amorphous In-Ga oxide (In:Ga = 1:1), O atom (bonded to 2 In and 1 Ga; 3.28 Å from the defect) at an O vacancy with one H 2.6 Å away (charge -1; as H on metal; the missing O was bonded to 2 In and 1 Ga; the metals nearest to the vacant site are Ga at 1.6 Å, In at 1.9 Å, In at 2.0 Å, Ga at 3.6 Å and In at 3.7 Å) | r²SCAN (remark: not checked against measurements; a learned potential made the glass; metals trap two of the electrons, and in HSE06 such forms are almost never as stable as charge +1; without the cell's charged background, about 0.2 eV higher per unit of positive charge; with the core hole its sign may differ) | initial-state contribution to the O 1s binding energy shift from the average over O atoms in the defect-free film -0.45 eV | O 1s binding energy shift without final-state effects, relative to the same atom in the absence of the defect 0.18 eV
interstitial O near the interface of amorphous HfO2 on amorphous InGa3Zn2O8, 0.7 Å into the amorphous HfO2 from interface 1, bonded to 2 O at charge +2, bonded to 2 Hf + 2 Zn at charge -2 | HSE06 (remark: one site in one model; includes a wider rearrangement of the stack; not converged with the cell's size; this method missed its lab check) | effective correlation energy U_eff at charge state +1 0.07 eV | effective correlation energy U_eff at charge state 0 1.08 eV | effective correlation energy U_eff at charge state -1 -0.85 eV
the reaction NH3* → NH2* + H* on Mo(321) precovered with 1.8 acac per nm², 1.67 nm² cell, acac: acetylacetonate | optB88-vdW//rev-vdW-DF2 (remark: the same calculation in rev-vdW-DF2 missed its lab check on clean surfaces' barriers; the layer has a lower arrangement that the search missed; any barrier to entering the layer is left out) | transition-state energy referenced to the vapour-phase reactant -0.48 eV
bare β-Ga2O3(010), ordered monolayer of the sulfonic acid C8H18O3S (R-SO3H → RSO3* + H*, R = octyl, H* on a surface anion), 2.91 molecules per nm², 2 per cell | rev-vdW-DF2 | total number of gauche linkages in the tails 0 per cell | average number of bonds anchoring the adsorbate to the surface 1.5 per molecule | mean molecule–substrate oxygen–gallium bond distance 1.92 angstrom
reaction of aqueous HF2⁻ with Si(SiH3)3-Br (a cluster model of Si after halogen etching) that breaks the Si-Br bond, 3 additional explicit water molecules, 1 M etchant, associative mechanism | ωB97M-V/C-PCM//B3LYP-D4 (remark: this method missed its lab check; the change with temperature is unreliable; rough, as its top isn't a saddle) | common logarithm of the transition-state theory (TST) rate per bond per second in 1 molar etchant at 80 °C 8.4
pristine β-Si3N4(0001), N atom (bonded to 2 C and Sn, and to Si of the surface; one of 2 alike) of intact adsorbed Sn(NMe2)4, adsorbed at a surface density of 0.67 × 10¹⁴ per cm² | HSE06 ΔSCF on r2SCAN+rVV10 geometries (remark: not checked against measurements; the surface is metastable, as it has a lower form) | N 1s core-level shift relative to N bonded to 2 C and Sn in gas-phase Sn(NMe2)4 1.65 eV
α-aluminium oxide (space group R-3c), Ir substituting for Al (Ir(Al)), charge +3, spin 3/2, about C3 symmetry, nucleus: Ir with 6 O at 1.87 to 1.94 Å, part of the defect and with the most spin | r2SCAN on HSE06 geometries | local spin population from Voronoi analysis 1.442 electrons
amorphous SiO2 surface at a coverage of 4.1 F atoms per nm², surface Si atom (bonded to 4 O, and to O of the adsorbate; 1.3 Å below the adsorbate-free surface's top heavy atom) beside intact adsorbed Hf(OMe)4, adsorbed at a surface density of 0.69 × 10¹⁴ per cm² | HSE06 ΔSCF on r2SCAN+rVV10 geometries (remark: its lab check passed, but had no case like this; one small patch, and a learned potential made the glass; the surface is metastable, as it has a lower form; at best metastable, as a reacted form is lower) | BE(Si 2p3/2) relative to E_vac of the surface prior to adsorption (single-line experimental calibration) 109.60 eV | Si 2p3/2 core-level shift with respect to the substrate line 0.03 eV